Formula, Space group, Method, Result, observed
RhMg2B6, "Pbam, no. 55", r2SCAN, Rh 4d orbital occupancy per atom 8.0; occupied Rh 4d band center relative to the Fermi level -4.08 eV; B 2p orbital occupancy per atom 2.8; occupied B 2p band center relative to the Fermi level -4.49 eV, -
CdBaGeSe4, "Ama2, no. 40", HSE06, computed minimum vertical gap between the valence and conduction bands 2.50 eV; computed band-gap energy (incl. SOC) 2.44 eV, CdBaGeSe4 (orthorhombic): band gap 1.77 eV